diplatinum silicide (Pt2Si) (I4/mmm), (100) facet, axes: 4.0 × 4.0 × 6.0 Å | RPBE//rev-vdW-DF2 (remark: not checked against measurements) | work function Φ 5.04 eV; vs lab value: Pt2Si (I4/mmm): work function 5.6 eV
CCHCHC* dissociation into CHCHC* and C* on Mo(321) | RPBE//rev-vdW-DF2 (remark: not checked against measurements) | ΔE of reaction with adsorbates at infinite separation -0.14 eV
hydroxylated monoclinic ZrO2(-111), with 4.5 bridging OH per nm², reaction [C4H8O]H* + Hf(NMe2)4 → [C4H8O]Hf(NMe2)3* + HNMe2 (Hf(NMe2)4 = tetrakis(dimethylamido)hafnium) at a full inhibitor layer of butanal (bound by butanal + H* → C4H9O*; 3.0 per nm²), 1.33 nm² cell, gas at 10 Pa | transition-state theory on ωB97M-V//r2SCAN+rVV10 (remark: not checked against measurements; from a constrained structure, not a true saddle; the top may be a constrained point on the way into the layer; with estimated vibrations) | log10 of the site-normalized net reaction rate in s⁻¹ at 150 °C, with competing channels neglected -5.5 | log10 of the site-normalized net reaction rate in s⁻¹ at 250 °C, with competing channels neglected -5.9 | log10 of the site-normalized net reaction rate in s⁻¹ at 350 °C, with competing channels neglected -6.1
initially clean monoclinic HfO2(-111) with 6.9 O per nm² each replaced by 2 Cl, reaction O(surface) + Cl2(g) → 2 Cl(surface) + 1/2 O2(g), A = 1.31 nm² per surface cell | RPBE//r2SCAN+rVV10 (remark: not checked against measurements; a rebuilt layer, which a real surface needn't reach) | cumulative average reaction energy up to this coverage, starting from zero 0.28 eV